Simulation summary

A C atom (bonded to 2 N, and to Ti of the surface) of intact adsorbed 1,3-dimethylimidazol-2-ylidene on hydroxylated (001) face of anatase-phase TiO₂ bearing 4.7 terminal OH groups per square nanometer (surface coverage 0.78 nm⁻²) was studied in r²SCAN+rVV10 (remark: the real surface's full reconstruction is left out; at best metastable, as a reacted form is lower), where its bond length C-N equals 1.36 Å, its bond length C-Ti (to the surface) equals 2.29 Å and its height above the adsorbate-free surface's top heavy atom equals 0.8 Å.
La-doped polar orthorhombic ZrO₂ (Pca2₁) with La on 6.25% of cation sites and charge-compensating vacancies on 1.56% of O sites (ε = +1% (biaxial), (001) film, Zr₃₀La₂O₆₃ SQS supercell, uniform P reversal, spacer and polar layers trading places) was studied in r²SCAN+rVV10, where its volume per cation site (at the transition state) equals 35.17 Å³ and its theoretical band gap (at the transition state) equals 3.98 eV.
Within DD-PBE0, O-site F in amorphous In-Zn mixed oxide ([In]:[Zn] = 1:1) (mean across sites) (remark: a learned potential made the glass; not checked against measurements; a lower hop is often missed; one hop doesn't show how mobile it is; the sites that gave a value needn't be typical) is found to have a lowest single-hop barrier (charge +1, F moves to another place) of 1.75 eV.
Within rev-vdW-DF2, HCO adsorbed on the (0001) surface of ruthenium precovered with 2.9 tmm per nm² (1.02 nm² cell, tmm: trimethylenemethane) (remark: this method missed its lab check on clean surfaces; an adsorbed state may be short-lived) is found to have a formation energy (against CH4(g), H2O(g) and H2(g)) of 1.41 eV and a change in adsorption energy from the clean surface (positive if weaker) of 0.27 eV.
A Zn atom (bonded to 4 O at 1.97 to 2.09 Å) in a-InGaZnO (In:Ga:Zn = 1:3:6) (quenched sample no. 7, free of defects) was studied in LAK on r²SCAN geometries (remark: such values missed their lab check; a learned potential made the glass), where its quadrupole coupling C_Q of ⁶⁷Zn equals 24.3 MHz.
Within DFT-HSE06, a Mg_Ga-v_Ga pair in beta-Ga₂O₃ (on Ga bonded to 4 O at 1.84 Å on average and Ga bonded to 6 O at 2.00 Å on average, magnetization 2 μB per cell at charge -2 and 1 μB per cell at charge -3, not the lowest-energy form at charge -2) (remark: the pair isn't bound at some charges; an unsure charge correction; the carrier changes its orbital on the way; its two charges lie on unlike sites; from an extrapolated curve; such barriers missed their lab check, and real ones can be far lower) is found to have a classical capture barrier from the configuration-coordinate curves (electron capture at charge -2) of 0.12 eV.
Within DFT-PBEsol, polar orthorhombic (Pca21) Hf0.5Zr0.5O2 with Sc on 3.12% of the cation sites and H on 1.56% of the anion sites (stress-free, one quasi-random Zr16Hf15ScO63H cell) (remark: not checked against measurements) is found to have a mean optical permittivity of 5.34.
A S_O-v_Si pair in α-quartz O₂Si (space group P3₂21, no. 154) (charge +1, spin 1/2, about C1 symmetry, nucleus: Si with 4 O at 1.58 to 1.82 Å, part of the defect, 5.61 Å from the atom with the most spin) was studied in PBEsol on HSE06 geometries (remark: this charge is never the stable one; the isotropic part lacks core polarization), where its isotropic ²⁹Si hyperfine coupling a equals -0.01 MHz and its axial ²⁹Si hyperfine coupling b (A∥ = a + 2b) equals -0.10 MHz.